Calculated properties

- Ge2SnF8 (space group C2/m), sheet, 3 layers: r²SCAN+rVV10+SOC conduction band minimum below the vacuum level 3.43 eV
- Pt3Cu2 intermetallic (space group P-3m1), (10-10) facet, 7.0 Å thick film: r²SCAN+SOC density of electronic states g(E) within roughly 0.2 eV on either side of the Fermi level 0.896 states/eV per atom
- GaAlTeSe (space group P3m1), neutral Se vacancy (site 1 of 4), 48-atom cell: HISS computed maximum bandgap in the neighbourhood of the Fermi energy 1.087 eV, computed energy gap between occupied and unoccupied states 1.087 eV
- WSTe, neutral Te-on-W antisite (12-fold site) in a sheet, 36-atom cell, from the pure elements: GGA-PBEsol (remark: doubtful: the cell isn't fully relaxed) E_f 4.98 eV
- Y4Rh2Au (space group R-3m): BEEF-vdW computed E_gap 0.00 eV
- NaOsOCl4 (space group C2/m), isolated sheet, 1 ML: v2-sregTM (remark: doubtful) magnetic moment per atom 0.07 Bohr magnetons per atom
- YHBrI (space group R3m), neutral Y interstitial (Y_i), 28 atoms per supercell: r²SCAN+D3(BJ) (remark: doubtful) largest local spin magnetic moment μ_spin 0.756 Bohr magnetons
- potassium strontium bromide KSrBr3 (space group Cmcm): HSE computed smallest valence-to-conduction band gap at the same k-point 5.504 eV
- (0 1 0) LaAsS surface (space group Pnma), 5.9 Å thick film: GGA-PBEsol surface formation energy 1.32 J m⁻²
- (1 1 0) cubic Rb3Bi surface (space group Fm-3m), 12.6 Å thick film: r²SCAN ionization potential 2.43 eV
- calcium niobium tin germanide Ca2Nb2SnGe (space group Cmcm): HSE density of electronic states g(E) within roughly 0.4 eV on either side of the Fermi level 0.507 states/eV per atom
- magnesium chromium cobalt sulfide Mg2CrCo3S8 (space group R-3m), neutral Cr antisite on the Co site (CrCo), relative to the pure elements, supercell of 28 atoms: MS-B86bl (remark: not the ground state; doubtful: it includes the strain energy of another functional's geometry) E_f -1.01 eV
- MnGaGe (space group I4/mmm), (001) surface, 5.7 Å film: rVV10+SOC density of electronic states g(E) within roughly 0.2 eV on either side of the Fermi level 0.812 states/eV per atom, largest local spin magnetic moment μ_spin 2.054 Bohr magnetons, maximum on-site orbital magnetic moment (absolute value) 0.014 Bohr magnetons
- Pt3Pd3Ge2Si (space group P3), neutral Ge vacancy (3-fold site), 27-atom cell, from the pure elements: HSE (remark: doubtful: it includes the strain energy of another functional's geometry) E_f 2.95 eV
- Sc8Cu8PO15 (space group P3m1): r²SCAN+rVV10 largest local spin magnetic moment μ_spin 0.215 Bohr magnetons
- Sc2S3 (scandium(III) sulfide) (space group P-3m1), isolated sheet, 1 ML: r²SCAN+D3(BJ) conduction band minimum below the vacuum level 5.01 eV
- SnGe3Si3 (space group R3m): r²SCAN G_Hill 50.70 GPa, E_Hill 123.7 GPa, single-crystal elastic constant C11 143.9 GPa, single-crystal elastic constant C12 39.39 GPa, single-crystal elastic constant C13 33.06 GPa
- Zr2CoNiSi2 (space group Pmc21): PET-OMat-S (machine-learned potential) shear sound speed (polycrystalline) 3.606 km/s, θ_D^el 484.9 K
- Hf6Rh8NiPt intermetallic (space group I4/mmm): r²SCAN E_f -0.85 eV/atom
- cubic aluminum phosphide: GGA-PBEsol ε(0) 10.5 [measured: static permittivity 9.8 (zincblende, 298 K)]
- rhenium iron phosphide ReFeP (space group Pnma), (0 1 0) facet, 3.7 Å thick film: LDA workfunction 3.94 eV
- Hf6TiC5N2 (space group Cm), neutral Hf monovacancy (VHf) (site 6 of 6), 42 atoms per supercell: optB86b-vdW density of electronic states g(E) within roughly 0.4 eV on either side of the Fermi level 0.185 states/eV per atom
- Pb4Sn3S7 (space group Cm), neutral Pb vacancy (site 3 of 4), 42-atom cell, from the pure elements: r²SCAN E_f 1.31 eV
- Pb3Mn3P2TeO14 (space group P321), neutral Pb monovacancy (VPb), relative to the pure elements, supercell of 46 atoms: r²SCAN (remark: not the ground state) E_f 2.54 eV